Computed values

According to MACE-MPA-0 (machine-learned potential), a neutral H interstitial in L12 CrPd3 (Pm-3m) (32-atom cell, Cr-rich) has a ΔE_f of -0.2 eV.
At the DFT (PBEsol) level, the V_Sc[0] defect (12-fold site) in Sc3Cu6Ga5 (C2/m, no. 12) (28-atom cell, chemical potentials of the pure elements) shows a ΔE_f of 3.0 eV.
At the TM level, the Li_Cd[0] defect (site 3 of 3) in RbLiCd3O4 (Cm, no. 8) (27-atom cell, chemical potentials of the pure elements) (remark: doubtful: it includes the strain energy of another functional's geometry) shows a ΔE_f of -0.1 eV.
According to PET-OMAD-S+D3(BJ) (machine-learned potential), the V_Cd[0] defect (site 4 of 8) in ordered CdSe0.625Te0.375 (Pm, no. 6) (32-atom cell, chemical potentials of the pure elements) has a ΔE_f of 2.4 eV.
At the DFT (r2SCAN) level, the Al_S[0] defect in Zr3AlS (Cmcm, no. 63) (30-atom cell, chemical potentials of the pure elements) shows a ΔE_f of 5.1 eV.
At the PET-OMAD-S (machine-learned potential) level, the H_i[0] defect in HfRh6Ge3P (P-6m2, no. 187) (33-atom cell, chemical potentials of the pure elements) shows a ΔE_f of 0.4 eV.
At the DFT (PBEsol) level, the V_Zn[0] defect (next to 2 Ta and 10 Zn) in TaZn7 (Fm-3m, no. 225) (Ta-rich limit, 32-atom supercell) (remark: doubtful) shows a ΔE_f of 0.3 eV.
According to PET-OMat-S+D3(BJ) (machine-learned potential), a neutral Nb interstitial in AsNbO4 (P-1) (36-atom cell, from the pure elements) has a ΔE_f of -0.1 eV.
According to DFT (PBEsol), the V_W[0] defect in TiWMoAl (F-43m, no. 216) (32-atom cell, chemical potentials of the pure elements) has a ΔE_f of 1.8 eV.
According to SG4, a neutral Rh-on-Ti antisite in MgTi2Rh3 (P4/mmm) (24-atom cell, from the pure elements) has a ΔE_f of 1.5 eV.
At the r2SCAN+D3(BJ) level, a neutral Ti-on-Pd antisite in Ti2Pd2GaBi (I-42d) (24-atom cell, from the pure elements) shows a ΔE_f of 3.0 eV.
According to DFT (r2SCAN), the H_i[0] defect in BaOsCoO6 (P312, no. 149) (27-atom cell, chemical potentials of the pure elements) has a ΔE_f of -0.5 eV.
At the optPBE-vdW level, the Ge_Ni[0] defect in Pd3Ni3Ge2Si (P31m, no. 157) (27-atom cell, chemical potentials of the pure elements) (remark: doubtful: it includes the strain energy of another functional's geometry) shows a ΔE_f of 2.9 eV.
According to DFT (PBEsol), the N_i[0] defect in La5Sn3Cl (P6_3/mcm, no. 193) (36-atom cell, chemical potentials of the pure elements) has a ΔE_f of -1.2 eV.
According to PBEsol+D3, a neutral H vacancy in CaCdPH (P63mc) (32-atom cell, from the pure elements) (remark: doubtful: it includes the strain energy of another functional's geometry) has a ΔE_f of 1.1 eV.
At the hybrid DFT (HSE06) level, a neutral In vacancy in InGa2AlAs4 (I-4) (40-atom cell, from the pure elements) (remark: doubtful: it includes the strain energy of another functional's geometry) shows a ΔE_f of 4.5 eV.